DFT results

BSE on r²SCAN run on MgGa(BO₃)(CO₃) [R3] finished: B K-edge XLD = 27.20 Mb